Computed values

Q: What does MACE-MPA-0 (machine-learned potential) give for LiMgGa2 [P2/m]?
A: The formation energy from the elements is -0.23 eV per atom.

Q: What does DFT (PBEsol) give for Cd2ZrHfO6 [P4/mmm, tetragonal]?
A: The formation energy from the elements is -2.25 eV per atom.

Q: What does PET-OMAD-S (machine-learned potential) give for Ta2CS [R-3m]?
A: The formation energy from the elements is -0.75 eV per atom.

Q: What does MACE-MPA-0 (machine-learned potential) give for GaB5N4P2 [Cm] (remark: doubtful: it includes the strain energy of another functional's geometry)?
A: The formation energy from the elements is -0.36 eV per atom.

Task: estimate the DFT (PBE) result for ZnCd5Te6 [P31m] (remark: doubtful: it includes the strain energy of another functional's geometry).
Answer: formation energy from the elements -0.39 eV per atom

Task: estimate the PBE+D3(BJ) result for AsP2 [Pa-3, cubic].
Answer: formation energy from the elements 0.15 eV per atom

Q: What does BLYP give for CuV2O6 [C2/m]?
A: The formation energy from the elements is -2.11 eV per atom.

Task: estimate the DFT-LDA result for In4Al2B2Sb3As5 [P1, triclinic].
Answer: formation energy from the elements 0.03 eV per atom

Q: What does DFT-LDA give for rock-salt GeSe [Fm-3m, cubic]?
A: The formation energy from the elements is -0.24 eV per atom.
In experiments on GeSe (Pnma), the formation enthalpy is -50.3 kJ/mol (298.15 K).

Task: estimate the DFT (PBEsol) result for cubic SrRuO3 [Pm-3m, cubic].
Answer: formation energy from the elements -1.85 eV per atom

Task: estimate the DFT (PBE) result for CuMn2InTe4 [I-42m, tetragonal].
Answer: formation energy from the elements -0.20 eV per atom

Task: estimate the r2SCAN meta-GGA result for LiAgSbNi3O8 [R3m, rhombohedral] (remark: doubtful: it includes the strain energy of another functional's geometry).
Answer: formation energy from the elements -1.24 eV per atom

Task: estimate the r2SCAN meta-GGA result for In7AlP8 [P-42m, tetragonal] (remark: doubtful).
Answer: formation energy from the elements -0.41 eV per atom

Task: estimate the DFT (PBEsol) result for Fe2PtPd [Pmmm, orthorhombic].
Answer: formation energy from the elements -0.12 eV per atom

Q: What does MACE-MPA-0 (machine-learned potential) give for Pb2SnTiO6 [I4mm, tetragonal]?
A: The formation energy from the elements is -2.01 eV per atom.

Task: estimate the DFT (PBEsol) result for Au5AgSn6 [P-3m1].
Answer: formation energy from the elements -0.19 eV per atom

Q: What does DFT (PBE) give for MnCoCuPb [F-43m, cubic]?
A: The formation energy from the elements is 0.35 eV per atom.

Q: What does DFT (PBEsol) give for Sb2POF [P4/nmm, tetragonal]?
A: The formation energy from the elements is -0.95 eV per atom.

Q: What does PET-OMat-S (machine-learned potential) give for RbLaSi4 [Pmmm, orthorhombic]?
A: The formation energy from the elements is -0.22 eV per atom.

Q: What does AM05 give for MnNiGaSn [F-43m, cubic]?
A: The formation energy from the elements is 0.15 eV per atom.

Task: estimate the DFT (PBE) result for Hf2ZrNbO8 [P-4m2] (remark: doubtful: it includes the strain energy of another functional's geometry).
Answer: formation energy from the elements -3.20 eV per atom

Task: estimate the DFT (PBE) result for ScTlGe [F-43m].
Answer: formation energy from the elements 0.21 eV per atom

Task: estimate the DFT (PBE) result for MgZnSi [P-6m2, hexagonal].
Answer: formation energy from the elements 0.02 eV per atom

Q: What does DFT (PBEsol) give for Bi2MnFeO6 [R3, rhombohedral]?
A: The formation energy from the elements is -1.40 eV per atom.

Q: What does DFT (PBEsol) give for HfZrPdAl [F-43m, cubic]?
A: The formation energy from the elements is -0.21 eV per atom.

Task: estimate the DFT-LDA result for CoNiSn2 [Pmma, orthorhombic] (remark: doubtful: it includes the strain energy of another functional's geometry).
Answer: formation energy from the elements -0.20 eV per atom

Task: estimate the DFT-LDA result for InAl5N5Sb [P3m1, trigonal] (remark: doubtful: it includes the strain energy of another functional's geometry).
Answer: formation energy from the elements -1.09 eV per atom

Task: estimate the DFT (PBE) result for Ba2SrTi3O9 [Cm].
Answer: formation energy from the elements -3.14 eV per atom

Q: What does DFT (PBE) give for jacutingaite-type Pd2HgSe3?
A: The formation energy from the elements is -0.30 eV per atom.

Task: estimate the PBE+rVV10L result for TiSn2Se6 [P-3m1, trigonal].
Answer: formation energy from the elements -0.58 eV per atom

Task: estimate the DFT (PBE) result for Dy12Co2In3 [I4/mmm, tetragonal].
Answer: formation energy from the elements -0.27 eV per atom

Task: estimate the DFT (PBE) result for TaNb3O8 [Cmmm, orthorhombic].
Answer: formation energy from the elements -2.57 eV per atom